Calculated properties

Compound; System; Functional; Lowest zone-center optical phonon frequency (negative if imaginary) [cm-1]
GeBi2Te4; 2D sheet, strained +2% along both in-plane axes; DFT-PBEsol; 28.34